DFT-r2SCAN predicts that trigonal Cs2Ba3Sn12 [P-31m] has a volume of 41.1 Å³ per atom.
DFT-r2SCAN predicts that monoclinic Cs2TlSrBr5 [C2/m] has a volume of 48.0 Å³ per atom.
DFT-PBE gives orthorhombic perovskite SmGaO3 a volume of 11.8 Å³ per atom.
r²SCAN+rVV10 predicts that cubic Rb2CaCdBr6 [Fm-3m] has a volume of 34.1 Å³ per atom.
r²SCAN+rVV10 predicts that monoclinic PtAu2Cl4 [C2/m] has a volume of 23.4 Å³ per atom.
DFT-r2SCAN predicts that hexagonal CsLi(NH2)2 [P6222] has a volume of 12.0 Å³ per atom.
r²SCAN+U gives monoclinic Li2FeGaO4 [Pc] a volume of 10.9 Å³ per atom.
DFT-r2SCAN gives orthorhombic Na2W5O16 [Fmm2] a volume of 12.8 Å³ per atom.